Crystal	Case	Theory	Shortest Mn-Cu distance [Å]	Bader charge of the Mn solute [e]	Expansion normal to the boundary, relative to the clean one [Å]	Magnetic moment of the Mn solute [μB]
Mn at the Σ19 (331)[1-10] symmetric tilt grain boundary in fcc Cu	substituting for Cu, 0.9 solute atoms per nm²	DFT (r2SCAN)	2.56	0.73	0.02	3.98